Computed values

When a magnesium monovacancy in trigonal Mg1 O2 Zn1 (No. 156) (optimal growth conditions for forming the defect) is calculated with r2SCAN with HSE06 band edges, the defect formation energy at the valence band maximum (q = +2) is 3.72 eV, the defect formation energy at the valence band maximum (q = -1) is 5.22 eV and the defect formation energy at the valence band maximum (q = -2) is 7.42 eV.